Cr2B (space group I4/mcm), Br substituting for B, 1 in 8 / GGA-PBEsol / substitution energy E_sub 5.6 eV
orthorhombic SrCu2O3 (space group Cmmm, No. 65), Br-on-O substitution (6-fold site), site fraction 1/18 / GGA-PBEsol / substitution energy E_sub 3.1 eV
zincblende gallium arsenide, Te-on-Ga substitution, site fraction 1/27 / DFT-LDA (remark: doubtful: it includes the strain energy of another functional's geometry) / substitution energy E_sub 3.0 eV
hexagonal NiNbP2 (space group P63/mmc, No. 194), W-on-Nb substitution, site fraction 1/8 / GGA-PBEsol / substitution energy E_sub 1.0 eV
NbRu2RhAl2 (space group P4mm), Au substituting for Ru (8-fold site), 1 in 8 / DFT-LDA (remark: doubtful: it includes the strain energy of another functional's geometry) / substitution energy E_sub 0.2 eV
tetragonal ordered Mg0.5Zn0.5La2 (space group P4/mmm, No. 123), Al-on-Mg substitution, site fraction 1/4 / HSE / substitution energy E_sub -0.5 eV
orthorhombic Ag2ZnSiS4 (space group Pmn21, No. 31), Ga-on-Si substitution, site fraction 1/4 / HSE / substitution energy E_sub 1.2 eV
tetragonal Y2RuNi (space group P4/mmm, No. 123), Ta-on-Y substitution, site fraction 1/16 / r²SCAN / substitution energy E_sub 0.2 eV
CsCl-type iron monosilicide, Ge-on-Si substitution, site fraction 1/16 / HSE / substitution energy E_sub 1.5 eV
orthorhombic BiAsSe (space group Pnma, No. 62), Sn-on-As substitution, site fraction 1/8 / r2SCAN+SOC (remark: doubtful: it includes the strain energy of another functional's geometry) / substitution energy E_sub 0.4 eV
orthorhombic CaMg4Rh (space group Pmma, No. 51), Cd-on-Mg substitution (6-fold site), site fraction 1/16 / GGA-PBEsol / substitution energy E_sub -0.1 eV
monoclinic In3Ga4PAs6 (space group Cm, No. 8), Zn-on-Ga substitution (site 3 of 4), site fraction 1/12 / r2SCAN+D3(BJ) / substitution energy E_sub 0.7 eV
orthorhombic Ag2GeS3 (space group Cmc21, No. 36), Ga-on-Ge substitution, site fraction 1/6 / SevenNet-l3i5 (machine-learned potential) / substitution energy E_sub -0.6 eV
rocksalt tin selenide, Ru-on-Sn substitution, site fraction 1/16 / DFT-LDA (remark: doubtful: it includes the strain energy of another functional's geometry) / substitution energy E_sub 2.6 eV
KYRuH6 (space group F-43m), Sr substituting for K, 1 in 8 / optB86b-vdW (remark: doubtful: it includes the strain energy of another functional's geometry) / substitution energy E_sub -1.2 eV
cubic Sr4BiTe3 (space group Pm-3m, No. 221), S-on-Te substitution, site fraction 1/12 / TM (remark: doubtful: it includes the strain energy of another functional's geometry) / substitution energy E_sub -0.5 eV
Nb3MnSe6 (space group P6322), Ti substituting for Nb (site 2 of 2), 1 in 12 / HSE (remark: doubtful: it includes the strain energy of another functional's geometry) / substitution energy E_sub 0.0 eV
orthorhombic La2PtCu3 (space group Fmmm, No. 69), Ag-on-Pt substitution, site fraction 1/6 / SG4 (remark: doubtful: it includes the strain energy of another functional's geometry) / substitution energy E_sub 1.4 eV
rhombohedral perovskite lanthanum chromite, Ba-on-La substitution, site fraction 1/8 / r²SCAN / substitution energy E_sub 3.0 eV
L12 TaCo3, Mo-on-Co substitution, site fraction 1/24 / PET-OMat-S (machine-learned potential) / substitution energy E_sub 1.2 eV
monoclinic MgSc2CSn (space group P2/m, No. 10), Ca-on-Mg substitution, site fraction 1/6 / r²SCAN / substitution energy E_sub 0.1 eV
L12 trinickel aluminide, Nb-on-Al substitution, site fraction 1/8 / PET-OMat-S (machine-learned potential) / substitution energy E_sub 0.2 eV
tetragonal LiCa2NSe (space group P4/mmm, No. 123), Ge-on-N substitution, site fraction 1/8 / GAM (remark: doubtful: it includes the strain energy of another functional's geometry) / substitution energy E_sub 3.6 eV
triclinic PbSnS2 (space group P-1, No. 2), Ga-on-Sn substitution, site fraction 1/8 / mBEEF (remark: doubtful: it includes the strain energy of another functional's geometry) / substitution energy E_sub 0.2 eV
rhombohedral V2Mn3CoSi2 (space group R3m, No. 160), Ga-on-Co substitution, site fraction 1/4 / r²SCAN / substitution energy E_sub 2.1 eV
monoclinic Ag2CdSiSe3Te (space group Cm, No. 8), Hg-on-Cd substitution, site fraction 1/4 / HSE (remark: doubtful: it includes the strain energy of another functional's geometry) / substitution energy E_sub 0.8 eV
B11 TiAg, Sc-on-Ti substitution, site fraction 1/16 / HSE (remark: doubtful: it includes the strain energy of another functional's geometry) / substitution energy E_sub 0.1 eV
tetragonal SrPt2ZnIn (space group I-4m2, No. 119), Hg-on-Zn substitution, site fraction 1/5 / GGA-PBEsol / substitution energy E_sub 0.3 eV
tetragonal PdSi3P4 (space group I-42m, No. 121), Ga-on-Si substitution (site 1 of 2), site fraction 1/12 / GGA-PBEsol / substitution energy E_sub -0.1 eV
rocksalt lead telluride, Mg-on-Pb substitution, site fraction 1/16 / HSE / substitution energy E_sub -0.7 eV
tetragonal YZnIn6 (space group P4/mmm, No. 123), Pb-on-In substitution (site 1 of 2), site fraction 1/24 / OFR2 (remark: doubtful: it includes the strain energy of another functional's geometry) / substitution energy E_sub 0.1 eV
tetragonal Y5NiSe4 (space group I4/m, No. 87), C-on-Se substitution, site fraction 1/12 / r²SCAN / substitution energy E_sub 3.4 eV